DFT results

At the r²SCAN level, Zr3N2 [R-3c] shows a shear modulus of 121.9 GPa and a Young's modulus of elasticity of 306 GPa.